{"formula": "tetragonal CaZn12", "sg": "I4/mmm", "xc": "r2SCAN meta-GGA", "width of the energy range where the principal components of Re ε differ in sign [eV]": 0.00, "mean imaginary part of the interband dielectric function from 800 to 2500 nm": 57}
{"formula": "cubic Mg2IrCu", "sg": "Fm-3m", "xc": "r2SCAN meta-GGA", "reflectivity for light of wavelength 450 nm [%]": 55, "reflectivity for light of wavelength 550 nm [%]": 65, "reflectivity for light of wavelength 633 nm [%]": 69, "reflectivity for light of wavelength 650 nm [%]": 69}
{"formula": "orthorhombic La3GaSe6", "sg": "Cmc2_1", "xc": "r2SCAN+rVV10", "me* [mₑ]": 0.97}
{"formula": "orthorhombic Rh3Sn2Ge", "sg": "Cmcm", "xc": "r2SCAN meta-GGA", "DOS at the Fermi level (SOC included) [per eV per atom]": 0.36}
{"formula": "triclinic C14H15NO2S", "sg": "P-1", "xc": "HSE06 hybrid DFT", "calculated smallest valence-to-conduction band separation at the same k-point [eV]": 4.15, "calculated E_gap with SO coupling [eV]": 4.15}
{"formula": "monoclinic Tl2Ti2O7", "sg": "C2/m", "xc": "r2SCAN meta-GGA", "hull distance [meV/atom]": 61, "energy of cohesion [eV per atom]": 5.16, "density ρ [g/cm3]": 6.37, "E_form (SOC) [eV per atom]": -2.098}
{"formula": "tetragonal Zr2CoZn", "sg": "P4/mmm", "xc": "r2SCAN meta-GGA", "shear modulus of elasticity [GPa]": 55.5, "Young's modulus of elasticity [GPa]": 145, "Poisson's ratio": 0.30, "density ρ [g/cm3]": 7.29, "bulk modulus [GPa]": 122, "elastic anisotropy index Aᵁ": 0.28}
{"formula": "monoclinic ordered Cs0.5Li0.5ClF4", "sg": "C2/m", "xc": "HSE06 hybrid DFT", "calculated smallest valence-to-conduction band separation at the same k-point [eV]": 5.30, "calculated E_gap with SO coupling [eV]": 5.22}